According to r²SCAN, Fe1 Mn3 (Pmmm) has a net spin moment of 1.39 μ_B/atom.

According to r²SCAN, Mo4 V3 W4 (I4/mmm) has a formation energy of -0.08 eV atom⁻¹.